Simulation summary

Q: What does ωB97M-V/C-PCM//B3LYP-D4 give for the aqueous cleavage of the Si-O bond of Si(OSiH3)F2-OSiH3 (a cluster model of SiO2) by acid hydrolysis with H3O⁺ (no further explicit waters, etchant at 1 mol/L, associative path) (remark: this method missed its lab check; with so few waters the separated reactants lie too high, so the etchant seems too reactive)?
A: The Gibbs free energy difference ΔG at 25 °C of transition state 1 (Si-O formation accompanied by H transfer) with respect to the sum of the isolated reactants is 84.0 kJ/mol, the G(adduct intermediate) − G(separated reactants) at 25 °C is 53.6 kJ/mol, the free energy of the second transition state (Si–O bond breaking and hydrogen transfer) with respect to the isolated reactants at 25 °C is 86.0 kJ/mol and the ΔG_PC relative to isolated reactants (T = 25 °C) is 37.3 kJ/mol.